{"compound": "2H-AgCoO2", "space_group": "P6_3/mmc, no. 194", "system": "(11-20) surface plane, 5.8 Å film", "method": "r2SCAN", "ionization potential [eV]": 4.83}
{"compound": "yuanjiangite (AuSn)", "system": "(10-10) surface plane, 7.6 Å film", "method": "PBE", "electron work function [eV]": 4.14}
{"compound": "MoReS2Te2", "space_group": "Imm2, no. 44", "system": "(110) surface plane, 15.3 Å film", "method": "r2SCAN", "electron work function [eV]": 4.73}
{"compound": "Ga2NP", "space_group": "P3m1, no. 156", "system": "(11-20) surface plane, 5.3 Å film", "method": "r2SCAN", "remark": "doubtful: it includes the strain energy of another functional's geometry", "γ_surf [J/m2]": 0.70}
{"compound": "potassium titanium fluoride (K2TiF6)", "space_group": "P-3, no. 147", "system": "neutral interstitial Ti, 27-atom cell, from the pure elements", "method": "SevenNet-l3i5 (machine-learned potential)", "formation energy E_f [eV]": 0.15}
{"compound": "iron nickel boride (FeNiB2)", "space_group": "Pmc2_1, no. 26", "system": "(010) surface plane, 11.7 Å film", "method": "LDA", "remark": "doubtful", "electron work function [eV]": 5.36}
{"compound": "Cd3S2Se", "space_group": "P3m1, no. 156", "system": "As at the Se position (site 1 of 2), 1 in 6", "method": "r2SCAN", "energy of substitution [eV]": 2.16}
{"compound": "zinc-blende OZn", "system": "(110) surface plane, 8.2 Å film", "method": "PBE", "average nearest-neighbor distance ⟨dNN⟩ [angstrom]": 1.947, "film thickness measured between the outermost atomic centers [angstrom]": 6.554, "min. internuclear distance [angstrom]": 1.878}
{"compound": "Pb3SSe2SnTe", "system": "free-standing 2D crystal", "method": "LDA", "remark": "doubtful", "ionization potential [eV]": 4.63}
{"compound": "Mo3S4Se2", "system": "neutral S-on-Se antisite (site 2 of 2) in a sheet, 27-atom cell", "method": "PBEsol", "z_max − z_min of the atomic positions [angstrom]": 3.457, "average outward relaxation of the first-neighbor shell around the defect [angstrom]": -0.007, "max. displacement of host atoms [angstrom]": 0.039}
{"compound": "hexagonal Br3CdCs", "system": "(10-10) surface plane, 6.6 Å film", "method": "PBE", "E_vac − E_CBM [eV]": 2.62}
{"compound": "RuCo2", "space_group": "P-3m1", "system": "(0001) surface, 18.7 Å film", "method": "PBE", "electron work function [eV]": 4.95}
{"compound": "CdBiO2Br", "space_group": "P21/m", "system": "(010) surface, 4.2 Å film", "method": "PBE+D3(BJ)", "ionization potential [eV]": 6.62}
{"compound": "ruthenium nickel germanide (RuNiGe2)", "space_group": "Pmn2_1, no. 31", "system": "(010) surface plane, 11.2 Å film", "method": "PET-OMat-S (machine-learned potential)", "γ_surf [J/m2]": 1.99}
{"compound": "hexagonal diamond Si", "space_group": "P63/mmc", "system": "(0001) surface, 15.9 Å film, hydrogen-capped", "method": "PBEsol", "ionization potential [eV]": 4.36}
{"compound": "anatase HfO2", "space_group": "I4_1/amd, no. 141", "system": "(001) surface plane, 5.3 Å film", "method": "SevenNet-0 (machine-learned potential)", "γ_surf [J/m2]": 1.22}